crystal; symmetry; system; method; remark; result
an O vacancy in amorphous InGaZnO4 (cooled at 270 K/ps); -; mean over samples, Fermi level at the conduction band minimum, against ½O2; DD-PBE0; "a learned potential made the glass; not checked against measurements"; lowest formation energy plus long-range migration barrier (charge +2) 4.46 eV
diamond(100) slab with O surface coverage of 4.0 atoms per square nanometre, built from the bare (2×1) surface with symmetric dimers; -; removal of one surface atom as CO2(g), in-plane supercell area: 1.01 nm2; HSE06//r2SCAN+rVV10; "not checked against measurements; a rebuilt layer, which a real surface needn't reach; an upper bound; r2SCAN+rVV10's magnetism here may be an artefact"; removal energy (at the easiest site found, with any ligands taken from the surface) 1.43 eV
Al3 Sc1; Pm-3m; freestanding 1.18 nm thick membrane with (111) surface orientation, made, 5 layers of atoms, upper face decorated with ordered oxygen adatoms at an areal density of 3.5 nm⁻²; PBEsol on rescaled r2SCAN geometries; this method missed its lab check on elements' work functions; work function (mean of the top and bottom faces) 4.29 eV
bare Mo(110); -; "tricarbonyl(trimethylenemethane)ruthenium adsorbed on a full inhibitor layer of aniline (bound by aniline → C6H6N* + ½ H2; 2.6 per nm²), less one molecule per cell,, 1.54 nm² cell"; transition-state theory on rev-vdW-DF2//r2SCAN+rVV10; "not checked against measurements; the adsorbed molecule has taken so much charge that it has all but reacted; with estimated vibrations"; "Arrhenius activation energy of molecular desorption (250 °C) 4.92 eV; log10 of the rate constant of molecular desorption in s⁻¹ (150 °C) -38.8; log10 of the rate constant of molecular desorption in s⁻¹ (250 °C) -27.6; log10 of the rate constant of molecular desorption in s⁻¹ (350 °C) -20.0"
bare alpha-Al₂O₃ (0001); -; As atom (bonded to 3 H, and to Al of the surface) of intact adsorbed AsH3, at a coverage of 0.73/nm²; r2SCAN on r2SCAN+rVV10 geometries; -; "Bader charge of As (ground state) 0.62 e; Bader charge of As (with the core hole, counting its charge) 0.46 e; adsorbate's gain of Bader electrons with the core hole (which overstates the charge transfer) 0.17"
gas-phase reaction ReF5 → ReF4 + F; -; -; PBE0-D3(BJ); -; "bond dissociation enthalpy at 298 K 376.1 kJ/mol; reaction entropy at 298 K and 1 bar 134 J/(mol K)"
gas-phase ion-pair formation e⁻ + GaCl(OEt) → Ga(OEt)⁺ + Cl⁻ + e⁻; -; -; B2GP-PLYP-D3(BJ)//ωB97X-D3(BJ); not checked against measurements; thermochemical threshold energy at 0 K 7.60 eV
the reaction CH2* → CH* + H* on Al/Ir-terminated IrAl(110); -; -; harmonic transition-state theory on RPBE//rev-vdW-DF2; -; "log10 of the forward rate constant in s⁻¹ (200 °C) 6.7; log10 of the forward rate constant in s⁻¹ (300 °C) 7.9; log10 of the forward rate constant in s⁻¹ (400 °C) 8.7; log10 of the backward rate constant in s⁻¹ (300 °C, per site at unit coverages) 4.6"